Computed values

1. a-In–Ga–Zn–O with cation ratio In:Ga:Zn = 1:2:1, In atom (neighbours O at 2.03, 2.06, 2.08 and 2.12 Å; nearest metal Zn at 3.11 Å; 2.55 Å from the defect) at an O vacancy (charge +1; the missing O was bonded to 1 In, 1 Ga and 1 Zn; nearest metals Ga at 1.9 Å, Zn at 2.3 Å, In at 2.5 Å, Ga at 3.2 Å and Zn at 3.2 Å): HSE06 on r2SCAN geometries (remark: not checked against measurements; a learned potential made the glass; this method's Ga and In couplings were 30 to 70% too small in two measured radicals; the isotropic part lacks core polarization; this form is never the stable one in HSE06) ¹¹⁵In hyperfine tensor average (A<sub>xx</sub> + A<sub>yy</sub> + A<sub>zz</sub>)/3 241 MHz, principal ¹¹⁵In hyperfine coupling constant of least magnitude 235 MHz, intermediate-magnitude principal value of the ¹¹⁵In hyperfine tensor 235 MHz, largest-magnitude principal value of the ¹¹⁵In hyperfine tensor 252 MHz
2. HfSb (P213), r2SCAN structure: r2SCAN + Boltzmann transport with a constant mean free path (remark: this method missed its lab check; the mean Hall coefficient's sign depends on the scattering that is assumed; the bands' parts of the mean Hall coefficient nearly cancel, so unequal scattering could change even its sign) ordinary R<sub>H</sub> at 295 K (low-field limit, negative if electron-like) 1.01 ×10⁻¹⁰ m³/C
3. the gas-phase reaction SbH2(NCO) → SbH2 + NCO: a collision-limit estimate on ωB97M-V//PBE0-D3(BJ) (remark: not checked against measurements) upper bound on log10(k∞/s⁻¹) at 200 °C -16.2, upper bound on log10(k∞/s⁻¹) at 300 °C -10.3, upper bound on log10(k∞/s⁻¹) at 400 °C -6.2
4. 1L-MoS<sub>2</sub> after adsorption of 5.7 O/nm², reaction H2O(g) → O(surface) + H2(g), lateral cell area of 1.40 nm²: HSE06//r2SCAN+rVV10 (remark: not checked against measurements; a rebuilt layer, which a real surface needn't reach) integral reaction energy at this coverage, averaged from zero coverage 1.86 eV
5. gas-phase dissociative ionization e⁻ + Ga(MeCp)Me → Ga(MeCp)⁺ + CH3 + 2 e⁻: ωB97M-V//ωB97X-D3(BJ) (remark: not checked against measurements) thermodynamic energy threshold E<sub>thr</sub> at 0 K 8.11 eV
6. a-In–Ga–Zn–O with cation ratio In:Ga:Zn = 2:1:2, In atom (bonded to 5 O; 3.82 Å from the defect) at an O vacancy (charge 0; the missing O was bonded to 3 In and 1 Ga; nearest metals Ga at 1.8 Å, In at 2.0 Å, In at 2.4 Å, In at 2.5 Å and Ga at 3.5 Å): DFT-r2SCAN (remark: such values missed their lab check, which had only other elements; a learned potential made the glass) ¹¹⁵In C_Q 195 MHz, electric field gradient asymmetry parameter 0.89
7. NTa<sub>2</sub> (P-3m1, trigonal): r2SCAN + Boltzmann transport (remark: this method missed its lab check) ρ<sub>ph</sub> along the a axis at 295 K 22.4 μΩ·cm, phonon-limited electrical resistivity along c at 295 K 12.7 μΩ·cm, direction-averaged phonon-limited resistivity at 295 K 17.8 μΩ·cm
8. first intermediate in the aqueous cleavage of the Si-N bond of Si(OH)2-NH in the ring Si(OH)2NH(SiH2NH) (a cluster model of silicon nitride) by water (helped by H3PO4), 3 further explicit waters, etchant at 1 mol/L, associative path; at this point: adduct: ωB97M-V/SMD//B3LYP-D4 Si-N WBO (bond to leaving group) 0.75, net atomic charge of the silicon centre from intrinsic atomic orbitals 1.82 e, leaving N atom charge (IAO) -1.19 e
9. SiOCH model surface of methylated a-SiO<sub>2</sub> (2.8 Si-CH<sub>3</sub>/nm², 1.4 OH/nm²), inhibitor layer of isopropanol (bound by iPrOH + OH* → C3H7O* + H2O), lateral cell area: 1.45 nm²: HSE06-D3(BJ)//r2SCAN+rVV10 (remark: r2SCAN+rVV10 missed its lab check on layers' densities and losses; another form might fill its gaps; one patch of a glass that a learned potential made; the slab may have a lower form; this layer may not form) saturated surface coverage, with filling stopped when sites run out or the energy gain per further molecule is more than 0.5 eV below that of the first 0.7 molecules per nm²
10. a-In–Ga–Zn–O with cation ratio In:Ga:Zn = 3:1:2, O atom (of a hydroxyl; neighbours In at 2.14 Å (which has 6 O), In at 2.19 Å (6 O); H at 0.979 Å; 0.98 Å from the defect) at interstitial H (charge -1; as a hydroxyl; nearest metals Zn at 2.2 Å, In at 2.4 Å, In at 2.6 Å, In at 2.7 Å and Ga at 3.0 Å): DFT-r2SCAN (remark: such values missed their lab check; a learned potential made the glass; metals trap two of the electrons, and in HSE06 such forms are almost never as stable as charge +1; the sign means little, as η is near 1) ¹⁷O quadrupole coupling constant (C_Q) -5.76 MHz, electric field gradient asymmetry parameter 0.86
11. a-In–Ga–Zn–O with cation ratio In:Ga:Zn = 1:1:2, O atom (bonded to 1 Ga and 3 Zn; 2.94 Å from the defect) at an O vacancy holding one H (charge -1; as H on metal; the missing O was bonded to 1 In and 2 Zn; nearest metals Zn at 1.6 Å, Zn at 1.9 Å, In at 2.0 Å, Zn at 3.0 Å and Zn at 3.1 Å): DFT-r2SCAN (remark: not checked against measurements; a learned potential made the glass; it may ionize in a larger cell; metals trap two of the electrons, and in HSE06 such forms are almost never as stable as charge +1; without the cell's charged background, about 0.2 eV higher per unit of positive charge; with the core hole its sign may differ) initial-state contribution to the O 1s binding energy shift from the average over O atoms in the defect-free film -0.20 eV, defect-induced initial-state shift in the O 1s binding energy of the same atom -0.02 eV
12. bixbyite In<sub>2</sub>O<sub>3</sub>, interstitial fluorine atom, charge 0, spin 1/2, about C1 symmetry, nucleus: F with 2 In at 2.12 to 2.17 Å and 1 O at 2.26 Å, part of the defect, 2.26 Å from the atom with the most spin: PBEsol on HSE06 geometries Voronoi atomic spin population ρ 0.103 electrons
13. gaseous BCl3, name: boron trichloride: r2SCAN-D4//ωB97X-D3(BJ) first adiabatic ionization energy 11.13 eV
14. gaseous ClCN⁻, doublet, anion of: cyanogen chloride: ωB97X-D3(BJ) net atomic charge of chlorine in the Hirshfeld scheme -0.42 e, net atomic charge of carbon in the Hirshfeld scheme -0.16 e, net atomic charge of nitrogen in the Hirshfeld scheme -0.42 e, spin population (Hirshfeld) of the chlorine atom 0.53, spin population (Hirshfeld) of the carbon atom 0.45, spin population (Hirshfeld) of the nitrogen atom 0.02
15. rhombohedral FOY (R-3m, rhombohedral), boron-for-oxygen substitution, at the chemical-potential limit giving the lowest formation energy, Δμ(B) = -0.95 eV, Δμ(O) = -6.61 eV (elemental references): r2SCAN with HSE06 band edges (remark: not checked against measurements) charge-state +3 formation energy (E<sub>F</sub> at the VB maximum) -7.79 eV, charge-state +2 formation energy (E<sub>F</sub> at the VB maximum) -3.63 eV, charge-state +1 formation energy (E<sub>F</sub> at the VB maximum) 0.45 eV, charge-state 0 formation energy (E<sub>F</sub> at the VB maximum) 5.10 eV, charge-state -1 formation energy (E<sub>F</sub> at the VB maximum) 9.46 eV, charge-state -2 formation energy (E<sub>F</sub> at the VB maximum) 14.49 eV
16. MgO (Fm-3m), Al on Mg's site, charge +1: DFT-PBEsol onsite force constant Φ<sub>ii</sub> of the aluminum atom along any direction 16.3 eV/Å²
17. aqueous conversion of [In(H3SiO4)(OH)(H2O)4]⁺ (octahedral, singlet, ligand bound by 1 O, protonated at O ×3) to [In(H3SiO4)(OH)(H2O)5]⁺ (pentagonal bipyramidal, singlet, ligand bound by 1 O, protonated at O ×3), balanced by liquid water; ligand, in any protonation state: silicate: ωB97M-V/SMD//B3LYP-D4 with 12 explicit outer waters and a learned potential's vibrations (remark: not checked against measurements; unsure by about 10 kJ/mol) ΔG° at 25 °C 25.0 kJ mol⁻¹
18. amorphous In-Ga oxide (In:Ga = 1:2), O atom (bonded to 2 In and 2 Ga; 2.72 Å from the defect) at an O vacancy (charge +2; the missing O was bonded to 2 In and 2 Ga; nearest metals In at 2.1 Å, Ga at 2.4 Å, Ga at 2.5 Å, In at 2.5 Å and Ga at 3.6 Å): DFT-r2SCAN (remark: such values missed their lab check; a learned potential made the glass) ¹⁷O quadrupole coupling constant (C_Q) 2.68 MHz, electric field gradient asymmetry parameter 0.47
19. p(2×2) asymmetric-dimer reconstruction of clean Si(100), Cl atom (bonded to Si of the surface) of reacted SiCl2 (split into ClSi (on Si) and Cl (on Si)), 0.85 nm⁻² coverage: HSE06 ΔSCF on r2SCAN+rVV10 geometries (remark: not checked against measurements; other products may be lower) Cl 2p3/2 binding energy shift relative to Cl bonded to Si in gas-phase SiCl<sub>2</sub> -2.12 eV
20. monoclinic HfO<sub>2</sub>, interstitial titanium atom, M<sub>tot</sub> = 1 μ_B at q = -1, M<sub>tot</sub> = 0 μ_B at q = -2: HISS (remark: the host also self-traps holes; such values missed their lab check) emission FWHM at 0 K for hole capture in charge state -2 0.41 eV
21. amorphous Si3N4 with 4.3 NH2 and 4.3 NH per nm², reaction N-H* + MoCl5 → N-MoCl4* + HCl at a full inhibitor layer of CF3C2H4SH (bound by CF3C2H4SH + NH2* → C3H4SF3* + NH3; 3.4 per nm²), less one molecule per cell,, 1.16 nm² cell: r2SCAN+rVV10 (remark: not checked against measurements; its edge-sharing tetrahedra may be unusually reactive; one patch of a glass that a learned potential made; the reference layer relaxed to a lower form; the slab has a lower form) ΔE<sub>r</sub> for non-interacting reactants going to non-interacting products -0.03 eV
22. monoclinic O<sub>2</sub>Zr, carbon-for-oxygen substitution neighboring a carbon-for-oxygen substitution, lowest-energy configuration for each charge state: DFT-HSE06 (remark: not checked against measurements) relaxation volume for q = +1, E<sub>F</sub> at the VBM 2.4 Å3, charge-state +1 relaxation volume, Fermi level pinned to the conduction band edge 1.8 Å3
23. the gas-phase dissociative electron attachment e⁻ + MnMe(CO)3 → Mn(CO)3⁻ + CH3: PBE0-D3(BJ)//ωB97X-D3(BJ) (remark: not checked against measurements; the double hybrid and the other functionals disagree; a ground state's spin is unsure) thermodynamic energy threshold E<sub>thr</sub> at 0 K 0.50 eV
24. oxygen interstitial defect in amorphous In-Ga-Zn oxide of metal composition In:Ga:Zn = 2:1:3, at a site where it rests at charge 0 as a peroxide ion, with O bonded to Zn at 2.01 Å, Zn at 2.01 Å, Zn at 2.05 Å, and O bonded to Zn at 1.92 Å, In at 2.20 Å, Fermi level at the conduction band minimum, against ½O2: DD-PBE0 (remark: a learned potential made the glass; not checked against measurements, and a related check on crystals missed; one site in one model) E^f (q = 0) 0.75 eV, E^f (q = -2) -1.65 eV
25. adsorbed COOH on the iridium (111) surface already bearing 1.9 methylcyclopentadienyl groups per square nanometer, simulation cell of 1.61 nm² in the surface plane: rev-vdW-DF2 (remark: this method missed its lab check on clean surfaces; the clean surface's cell may differ in width) change in adsorbate binding energy from the clean surface (positive = weakened, negative = strengthened) -0.04 eV
26. H-terminated Si(001)-(2×1) apart from the reaction site, with one subsurface Sn atom directly below the reaction site, reaction Si2H6(g) → SiH3* + SiH3* (dissociative adsorption) at the two atoms of one dimer (bare Si and bare Si), 2.36 nm² slab cell: transition-state theory on r2SCAN+rVV10 (remark: this method missed its lab check on barriers) log10(rate/s⁻¹) per free site from the gas at 1 Torr, 400 °C 1.2, log10(rate/s⁻¹) per free site from the gas at 1 Torr, 600 °C 1.5, log10(rate/s⁻¹) per free site from the gas at 1 Torr, 800 °C 1.7, log10(rate/s⁻¹) per free site from the gas at 1 Torr, 1000 °C 1.9, log k (base 10, s⁻¹) referenced to the adsorbed state, T = 400 °C 8.9, log k (base 10, s⁻¹) referenced to the adsorbed state, T = 600 °C 9.8
27. non-crystalline In-Zn oxide of metal composition In:Zn = 1:1, In atom (with a share of the trapped electrons; neighbours O at 2.17, 2.18, 2.19, 2.49 and 2.53 Å; nearest metal Zn at 2.98 Å; 1.95 Å from the defect) at an O vacancy (charge 0; the missing O was bonded to 2 In and 2 Zn; nearest metals Zn at 1.6 Å, In at 2.0 Å, Zn at 2.1 Å, In at 2.3 Å and Zn at 3.4 Å): r2SCAN ΔSCF (remark: not checked against measurements; a learned potential made the glass; it may ionize in a larger cell) ΔBE(In 3d) relative to the In mean in the defect-free film -0.05 eV
28. surface reaction Mo(NH2)(CO)5(ads) → Mo(CO)5(ads) + NH2(ads) on Mo/N-terminated β-Mo2N(001): rev-vdW-DF2 Mo-N bond length in the transition state (breaking bond) 3.40 Å, absolute value of the transition-state imaginary frequency, frozen slab 180 cm⁻¹, q<sub>Bader</sub>(ads) at the TS -1.81 e, zero-point energy correction to the forward activation energy -0.06 eV
29. aqueous cleavage of the Si-O bond of Si(OH)2-O in the ring Si(OH)2O(SiH2O)4 (a cluster model of SiO2) by water, 3 additional explicit water molecules, pure water, associative pathway, not the lowest one found: ωB97M-V/C-PCM//B3LYP-D4 (remark: this method missed its lab check) effective activation Gibbs energy at 25 °C (maximum rise above the lowest preceding minimum, reactants included) 90.7 kJ mol⁻¹
30. the gas-phase dissociative ionization e⁻ + AlF2Br → AlFBr + F⁺ + 2 e⁻: PBE0-D3(BJ)//ωB97X-D3(BJ) (remark: not checked against measurements) thermodynamic energy threshold E<sub>thr</sub> at 0 K 23.74 eV
31. otherwise H-terminated 4H-SiC(0001) with bilayer steps, reaction F* + H* → HF(g) (recombinative desorption) at an atom of a step's edge and the lower terrace's nearest (C-F and Si-H), 2.62 nm² slab cell: HSE06-D3(BJ)//r2SCAN+rVV10 (remark: r2SCAN+rVV10 missed its lab check on barriers) forward reaction barrier, E<sub>a</sub>,fwd 2.84 eV, backward barrier from the adsorbed products 0.99 eV
32. RP Sr<sub>4</sub>Ti<sub>3</sub>O<sub>10</sub>, (001) film clamped to the lattice of SrMoO3, space group Aea2, the ideal Ruddlesden-Popper cell's axes a ≤ b: DFT-PBEsol (remark: not checked against measurements) average polar displacement of Ti along a 0.082 Å, average b-axis polar displacement of titanium atoms 0.082 Å, average c-axis polar displacement of titanium atoms 0.000 Å